DFT results

Task: estimate the PW91 result for monoclinic HfMoO5 in Pm, no. 6 (remark: doubtful: it includes the strain energy of another functional's geometry).
Answer: formation energy -2.53 eV/atom

Q: What does DFT-PBEsol give for monoclinic TiTa4VC4 in C2/m, no. 12?
A: The average DOS within approximately ±0.2 eV of the Fermi level is 0.254 states/eV per atom.

Task: estimate the DFT-PBEsol result for hexagonal WC in P-6m2, no. 187 (remark: without LO-TO splitting).
Answer: highest-frequency Γ mode without LO–TO splitting 623 cm⁻¹

Q: What does PBE+D3 give for trigonal CuBiSe2 in P3m1, no. 156?
A: The average DOS within approximately ±0.2 eV of the Fermi level is 0.401 states/eV per atom and the mean Fermi velocity ⟨vF⟩ is 4.017 10⁵ m/s.

Q: What does WC give for rhombohedral RuMoN2 in R-3m, no. 166 (pressure: 8 GPa)?
A: The average DOS within approximately ±0.2 eV of the Fermi level is 0.664 states/eV per atom and the mean Fermi velocity ⟨vF⟩ is 4.793 10⁵ m/s.

Task: estimate the DFT-PBEsol result for tetragonal WMoO6 in P4/mmm, no. 123 (pressure: 10 GPa).
Answer: (V − V0)/V0 -3.818 %

Q: What does r2SCAN+rVV10 give for MgZnO2 in Pmn21 (-2.4% uniaxial strain along [001])?
A: The strain energy is 2.129 meV/atom and the axial stress under uniaxial loading (tensile positive) is -2.253 GPa.

Task: estimate the PET-OMat-S (machine-learned potential) result for monoclinic InGaAl8As10 in Cm, no. 8 (biaxially strained by +2% in the (100) plane, cell otherwise fixed).
Answer: strain energy 9.138 meV/atom and average of the two in-plane principal stresses (tension taken as positive) 2.900 GPa